Computed values

## SrPTe$_{3}$ (space group P2$_{1}$/c), S replacing P (SP), in the growth regime where the defect forms most readily
r2SCAN+rVV10 with HSE06 band edges results
formation energy with Fermi level in mid gap: 2.08 eV

## RbTmP4O12 (space group P21/c), interstitial O, in the growth that favours it most
r2SCAN with HSE06 band edges results
formation energy with Fermi level in mid gap: 1.16 eV